Computed values

1. CsCl-type ruthenium monosilicide in No. 221: r2SCAN meta-GGA density 8.67 g/cm³, energy above competing phases 10 meV/atom, cohesive energy 6.13 eV/atom, states at Fermi level 0.12 per eV per atom [lab value: density 8.5 g/cm³ (β, B2)]